Pca2₁ HfO2 with 3.12% Ca on cation sites, compensated by vacancies on 1.56% of O sites, (111) layer under equibiaxial strain of +3%, one Hf31CaO63 special quasi-random cell, domain-wall-free switching with interchange of spacer and polar sublayers by r2SCAN+rVV10 (remark: not checked against measurements) → ΔE(reversed − initial), same dopant site occupancy 7.5 meV per formula unit, switched charge density along c divided by two (Ps) 41.6 μC cm⁻², Ps along the film normal 23.4 μC cm⁻²
Ta(NMe2)5 adsorbed on bare InP(110), 0.68 intact molecules per nm² by r2SCAN+rVV10 → sum of the net atomic Bader charges over the adsorbate 0.01 e, adsorption-induced vacuum level shift -0.95 eV
wurtzite-structure AlN with 16.7% of its cation sites occupied by Y, (0001) film, +1% biaxial strain, one Al40Y8N48 SQS by r2SCAN+rVV10 (remark: this method missed its lab check) → ε∞ (E ⊥ c) 4.73, high-frequency relative permittivity ε∞ along c 4.86
4H-SiC (P63mc) with Al on 6.25% of the Si sites (3.0×10²¹ cm⁻³), periodic array of neutral dopants, site beside 4 C (hexagonal), at the undoped r2SCAN lattice, site symmetry 3m by DFT-r2SCAN (remark: the same calculation in HSE06 missed its lab check; another form is close in energy, and other methods may prefer it) → change in m_opt with SOC relative to without SOC (undoped host, RBA, matched hole density) 0.0 %
adsorbate-free Au(111) surface, ordered monolayer of the thiol C10H5F17S (R-SH → RS* + ½ H2, R = 1H,1H,2H,2H-perfluorodecyl), surface density 3.43 molecules per nm², 1 in each cell by rev-vdW-DF2 (remark: not checked against measurements; without the metal adatoms that real thiolates bind; without the herringbone reconstruction) → average reaction energy per adsorbate (uncoated surface and gas as reference, negative = favourable) -1.22 eV, ΔE_rxn per unit area (vs uncoated surface + gas, negative if exothermic) -4.2 eV/nm²
homonuclear pair of neutral strontium atoms in isolation, lowest electronic state found, relative to the separated-atom limit by scalar-relativistic MP2 (remark: not checked against measurements) → interatomic potential at 0.3 Å 9133.6 eV, interatomic potential at 0.5 Å 2270.3 eV, interatomic potential at 0.6 Å 1224.8 eV, interatomic potential at 0.7 Å 726.0 eV, interatomic potential at 0.8 Å 463.5 eV, interatomic potential at 0.9 Å 308.4 eV
Pca2₁ Hf0.5Zr0.5O2 with 6.25% Fe on cation sites, compensated by vacancies on 1.56% of O sites, zero stress, one Hf15Zr15Fe2O63 special quasirandom structure (SQS) by DFT-HSE06 (remark: not checked against measurements) → calculated VBM–CBM gap (counting any defect levels) 3.74 eV
W(110) (clean surface), reaction MoCl5 → MoCl4* + Cl* at a full inhibitor layer of methanesulfonic acid (bound by MeSO3H → CH3SO3* + ½ H2; 6.1 per nm²), less one molecule per cell,, simulation cell cross-section 1.48 nm² by r2SCAN+rVV10 (remark: not checked against measurements; from a constrained structure, not a true saddle; the inhibitors move aside, over an unknown barrier) → energy of the transition state with respect to the separated reactants -0.23 eV, activation barrier from the adsorbed state 2.14 eV, ΔETS, inhibited minus uninhibited surface, each at its best site 6.53 eV
hydrogenated amorphous silicon nitride (SiN:H) with 20% H (modelled as Si44N62H26), reaction Si-N + HF → Si-F + H-N of one molecule with one Si-N bond, at one 1.76 Å bond picked as typical, with the attacked Si bonded to 4 N, and the leaving N to 1 H and 2 Si at angles of 103° and 121° to the bond by r2SCAN on r2SCAN+rVV10 geometries (remark: the same calculation in r2SCAN+rVV10 missed its lab check on reaction energies; the glass is a bond-switching model; the attacked bond doesn't fully break) → ΔEr with respect to the isolated gas molecule and the empty glass host (exothermic if < 0) 0.23 eV
the aqueous cleavage of the Si-B bond of SiH2(OH)-BH3⁻ (a cluster model of boron-doped silicon) by OH⁻, 3 further explicit waters, etchant at 1 mol/L, direct path with no adduct by ωB97M-V/SMD//B3LYP-D4 (remark: this method missed its lab check; continuum solvation is poor at so high a charge) → Gibbs free energy of association of the separated reactants into the reactant complex at 25 °C 25.5 kJ mol⁻¹, G_rel of the first TS (H transfer) at 25 °C, referenced to the free reactants 159.1 kJ mol⁻¹, intermediate Gibbs free energy w.r.t. reactants at infinite separation (unbroken bond, 25 °C) 72.7 kJ mol⁻¹, Gibbs energy of the second transition state relative to the separated reactants (Si-O forms, Si-B breaks and H transfer, 25 °C) 86.1 kJ/mol, ΔG(separated reactants → product complex) at 25 °C -99.5 kJ mol⁻¹
AlN (01-12) surface (space group P63mc, #186), wurtzite structure, 18.3 Å slab, with a stepped cut in a cell of 6.21 × 7.96 Å at 67°, on one of the slab's two faces, for the outermost Al atom by DFT-r2SCAN (remark: may depend on the slab's thickness) → Bader effective charge Q 2.30 e, d_min(Al-N) 1.751 Å
PdAl2 (space group Fm-3m, #225) by rev-vdW-DF2 (remark: counts from a falsely ferromagnetic state of an element) → heat of formation at 298 K from harmonic phonons -0.628 eV/atom
gas-phase reaction GeEt2 → GeHEt + C2H4 by transition-state theory on PBE0-D3(BJ) (remark: not checked against measurements; the saddle lies below the separated products) → log10 of the high-pressure-limit rate constant in s⁻¹ at 200 °C 3.5, log10 of the high-pressure-limit rate constant in s⁻¹ at 300 °C 6.0, log10 of the high-pressure-limit rate constant in s⁻¹ at 400 °C 7.7
gas-phase ion-pair formation e⁻ + SiCl2(NHtBu) → SiCl2⁻ + NHtBu⁺ (rearranged) + e⁻ by B2GP-PLYP-D3(BJ)//ωB97X-D3(BJ) (remark: not checked against measurements) → thermochemical threshold Eth(0 K) 6.37 eV
aqueous conversion of [Sn(NH3)3(H2O)2]²⁺ (roughly square pyramidal, singlet) to [Sn(NH3)3]²⁺ (trigonal pyramidal, singlet), water in the balanced reaction taken as liquid by PBE0-D3(BJ)/SMD//B3LYP-D4 with no outer waters (remark: not checked against measurements) → standard Gibbs energy change at 25 °C -7.3 kJ mol⁻¹
gas-phase dissociation Si(NHtBu)2 → Si(NHtBu) + NHtBu by r2SCAN-D4//ωB97X-D3(BJ) (remark: not checked against measurements) → bond dissociation energy at 0 K 3.70 eV
MoSn2 (space group P6222, #180), r2SCAN lattice parameters and atomic positions by DFT-HSE06 → resistivity–mean free path product for transport along a, constant-λ approximation 24.9 ×10⁻¹⁶ Ω m², ρλ along the c axis at constant λ 89.8 ×10⁻¹⁶ Ω m², resistivity times electron mean free path (same λ for all states, from the directional mean of the conductivity) 32.8 ×10⁻¹⁶ Ω m²
wurtzite ZnO with aluminum substituted on 8.33% of cation sites and a compensating cation-vacancy concentration of 4.17% of cation sites, zero stress, one Zn42Al4O48 special quasirandom structure (SQS) by DFT-r2SCAN (remark: the same calculation in HSE06 missed its lab check) → calculated VBM–CBM gap (counting any defect levels) 1.23 eV
the reaction Sc(Me-amd)* → Sc(CH3NC(CH3)NCH2)* + H* on Al/Sc-terminated Al3Sc(111), Me-amd: N,N'-dimethylacetamidinate by optB88-vdW//rev-vdW-DF2 (remark: the same calculation in rev-vdW-DF2 missed its lab check) → Ea from the adsorbed reactant 1.01 eV
cleavage of adsorbed C2H6 into adsorbed C2H5 and one H adatom on the Si-terminated (021) face of TiSi2 in the C49 structure (lattice constants ordered a < c < b) by rev-vdW-DF2 → r(C···H) of the scissile bond in the transition structure 1.50 Å, modulus of the imaginary harmonic frequency of the transition structure on a rigid slab 1211 1/cm, net Bader charge of the adsorbate at the transition state -0.41 e, ΔE_ZPE‡ for the forward reaction -0.15 eV
initially clean Cu(110) after adsorption of 5.6 O atoms per nm², removal of one surface atom as Cu(g), 0.72 nm^2 surface supercell by rev-vdW-DF2//r2SCAN+rVV10 (remark: not checked against measurements; a rebuilt layer, which a real surface needn't reach; an upper bound) → ΔE_rem (minimum over sites found, any ligands supplied by the surface) 3.68 eV
hexagonal La2O3 (space group P-3m1), Ge on La's site, with the pure elements as reservoirs by DFT-HSE06 (remark: a hybrid suits this metal reservoir poorly; not checked against measurements) → formation energy with the Fermi level at midgap 4.99 eV, preferred defect charge q with the electron chemical potential at mid-gap 1 e, formation energy in the +1 charge state with the Fermi level at the valence band maximum 2.35 eV, formation energy in the -1 charge state with the Fermi level at the valence band maximum 9.14 eV
MoO2F2 + Zn → MoO2F + ZnF reaction with all species adsorbed on Mo(110) by optB88-vdW//rev-vdW-DF2 (remark: this method puts whole depositions too far uphill) → energy change of the surface reaction, each species adsorbed on its own 0.04 eV
Sr2Au6Zn3 (space group R-3c, #167), r2SCAN lattice parameters and atomic positions by r2SCAN with spin–orbit coupling + Boltzmann transport with a constant mean free path (remark: the same calculation in r2SCAN missed its lab check; the mean Hall coefficient's sign depends on the scattering that is assumed) → ordinary Hall coefficient R0 at 295 K in a weak field parallel to a (negative for electron-like carriers) -2.00 ×10⁻¹⁰ m³/C, normal Hall coefficient at 295 K in a weak magnetic field parallel to c (negative for n-type conduction) 3.82 ×10⁻¹⁰ m³/C, direction-averaged initial slope dρ_H/dB of the ordinary Hall resistivity at 295 K (negative if electron-like) -0.062 ×10⁻¹⁰ m³/C
gas-phase ion-pair formation e⁻ + Se(SiMe3) → Se⁻ + SiMe3⁺ + e⁻ by r2SCAN-D4//ωB97X-D3(BJ) (remark: not checked against measurements) → thermochemical threshold Eth(0 K) 7.67 eV
amorphous SiO2 with 4.1 OH per nm², reaction [C5H13O2Si]* + Ru(tmm)(CO)3 → [C5H13O2Si]Ru(tmm)(CO)2* + CO (Ru(tmm)(CO)3 = tricarbonyl(trimethylenemethane)ruthenium) at a full inhibitor layer of trimethoxy(propyl)silane (bound by Si(nPr)(OMe)3 + H* → SiC5H13O2* + CH4O; 2.8 per nm²), 1.45 nm² cell, gas at 10 Pa by transition-state theory on ωB97M-V//r2SCAN+rVV10 (remark: not checked against measurements; one patch of a glass that a learned potential made; the separated products may be too high; the slab has a lower form; with estimated vibrations) → Arrhenius activation energy for desorption of the gaseous product at 250 °C 0.19 eV, common logarithm of k_des in s⁻¹ for the volatile product at 250 °C 11.6
NiAl (space group Pm-3m, #221), substrate-free layer, 1.07 nm thick, parallel to the (111) plane, 13 atomic layers thick, Al-terminated top and bottom, top side covered with 7.1 ordered H adatoms per nm², current in the [10-1] direction at 300 K, site-projected within atomic spheres by DFT-r2SCAN → fraction of the ballistic conductance carried by the adsorbed H atoms 0.5 %, layer-resolved ballistic conductance fraction (layer 1 from the top, Al plane) 2.5 %, layer-resolved ballistic conductance fraction (layer 2 from the top, Ni plane) 13.6 %, layer-resolved ballistic conductance fraction (layer 3 from the top, Al plane) 1.8 %, layer-resolved ballistic conductance fraction (layer 4 from the top, Ni plane) 15.7 %, layer-resolved ballistic conductance fraction (layer 5 from the top, Al plane) 1.2 %
interstitial C at the metastable form of the coincidence interface of Al-terminated θ-CuAl2(001) with Ta-terminated WC-type TaN(0001), one impurity atom per 1.08 nm², near-coincidence match of 3:15 surface cells, in-plane rotation 15°, misfit accommodated by straining TaN 0.1% and -3.7% by DFT-r2SCAN (remark: not checked against measurements; an idealized interface, with no sites tried inside the TaN; the clean interface may be only metastable; the host has moments that may be an artifact; the conductor would break within itself first; the fracture surfaces are metastable) → free-surface segregation energy from an interstitial site in bulk CuAl2 (negative if bound), solute on the TaN fracture surface -1.39 eV
non-crystalline InGaZnO4, O atom (bonded to 2 In, 1 Ga and 1 Zn; 3.14 Å from the defect) at an O vacancy (charge 0; the missing O was bonded to 1 In and 2 Ga; nearest metals Ga at 1.6 Å, Ga at 1.8 Å, In at 2.3 Å, Zn at 2.9 Å and Zn at 3.0 Å) by DFT-r2SCAN (remark: not checked against measurements; a learned potential made the glass; with the core hole its sign may differ) → O 1s XPS binding energy shift (initial-state approximation) referenced to the mean of all O sites in the defect-free film 0.03 eV, initial-state contribution to the O 1s binding energy shift, referenced to the same atom with no defect present 0.07 eV
TiO2:Ga (rutile, 2 Ga_Ti + 1 V_O in 8 f.u.), lowest-energy arrangement considered, 0% biaxial epitaxial strain, (001) film, SG P1 by DFT-PBEsol (remark: not checked against measurements) → calculated VBM–CBM gap 2.07 eV
aqueous cleavage of the Si-Ge bond of Si(OSiH3)2(GeH3)-GeH3 (a cluster model of SiGe under its native oxide) by HF, plus 3 explicit H2O, etchant conc. 1 M, proceeding associatively by ωB97M-V/C-PCM//B3LYP-D4 (remark: this method missed its lab check; in ωB97M-V/SMD it lies below a neighboring minimum, so is no barrier from that side) → relative Gibbs energy of the third transition state (hydrogen transfer, 25 °C, separated reactants = 0) 39.8 kJ mol⁻¹
CH3CH* → CH3C* + H* on Ru(10-11) by r2SCAN+rVV10//rev-vdW-DF2 (remark: not checked against measurements) → energy change of the surface reaction, each species adsorbed on its own -1.03 eV